First-principles data

Formula; Symmetry; Method; Result
Sc₂Au₄ZnSn; R3̄m, #166; r2SCAN; atomic volume 18.5 A^3/atom
Ni₃In₂Se₂; R3̄m, #166; r2SCAN; "color coordinate L* 72; CIELAB a* -1; color parameter b* 3; CIELAB chroma C* 3"
Ag2CrO2; P-3m1; r2SCAN; ⟨μ_spin(Cr)⟩ including induced moments 2.81 μ_B
HfZr₂C₂; C2/c, #15; r2SCAN; "minimum Hf–C interatomic distance 2.24 Å; minimum Zr–C interatomic distance 2.27 Å"